KSbF6 [Fm-3m] by HSE06@PBE -> calculated band gap 7.8 eV
Tl4O5Te [I4/m] by HSE06 -> calculated Eg (direct) 2.042 eV
ZnInGaSnN4 [Pm] by r2SCAN -> volume 14 Å3/atom
HfTiSnS6 [R-3], +2.25% uniaxial strain along [11-20] by HSE06+D3 -> volume 22 Å3/atom